tetragonal Pt9RhV2 (space group P4/mmm, No. 123)
functional: DFT (r2SCAN)
mean spins by Hirshfeld partitioning (V): 1.52 μB

tetragonal Zn4CoBa2 (space group I4/mmm, No. 139)
functional: DFT (r2SCAN)
mean spins by Hirshfeld partitioning (Co): 1.12 μB